When a vanadium dopant on a carbon site in 4H-carborundum in P63mc, no. 186 (lattice site of multiplicity 2 and Wyckoff letter a, bonded to 4 Si, bond lengths averaging 1.89 Å) is calculated with DD-RSH-CAM, the closest vanadium–carbon distance, charge state +3 is 2.00 Å, the V displacement from the ideal lattice site, charge state +3 is 1.55 Å, the closest vanadium–carbon distance, charge state +2 is 2.01 Å, the V displacement from the ideal lattice site, charge state +2 is 1.47 Å, the closest vanadium–carbon distance, charge state +1 is 2.13 Å and the V displacement from the ideal lattice site, charge state +1 is 1.27 Å.